DFT results

r2SCAN+rVV10 predicts that MoCl5 adsorbed on a full inhibitor layer of pyridine (bound by pyridine → C5H4N* + H*; 3.8 per nm²) on clean (001) surface of C54-type TiSi<sub>2</sub> (in-plane cell area 1.57 nm²) (remark: not checked against measurements; the slab has a lower form) has a molecular adsorption energy (negative if bound) of -2.89 eV.

HSE06 predicts that interstitial Ar in monoclinic HfO2 (P21/c) (in the lowest form on its migration path) (remark: not checked against measurements) has a lowest principal value of the elastic dipole (positive if it expands the crystal) (charge 0) of 11.9 eV, a middle principal value of the elastic dipole (positive if it expands the crystal) (charge 0) of 16.7 eV and a highest principal value of the elastic dipole (positive if it expands the crystal) (charge 0) of 17.1 eV.

r2SCAN predicts that polar orthorhombic (Pca21) ZrO2 with Si on 3.12% of the cation sites and uncompensated vacancies on 1.56% of the O sites (stress-free, one quasi-random Zr31SiO63 cell, uniform polarization reversal through the tetragonal structure) (remark: the same calculation in r2SCAN+rVV10 missed its lab check; real films switch at far lower fields) has an intrinsic coercive field from the path's steepest slope (forward) of 5.9 MV/cm and an intrinsic coercive field from the path's steepest slope (backward) of 5.4 MV/cm.

r2SCAN+rVV10 gives a gain peak (mostly the antisymmetric deformation of CH3 bonded to Si; the higher in wavenumber of 2 such) in the infrared difference spectrum (after less before, reacting groups only, field normal to the surface, 20 cm-1 line width) of the step O-H* + SiMe3(NMe2) → O-SiMe3* + HNMe2 on OH/4H-SiC(0001) (1 ML, Si on-top sites) (1.0 nm² per periodic cell) (remark: an idealized termination; the product may have lower forms) a harmonic wavenumber of 1480 cm-1.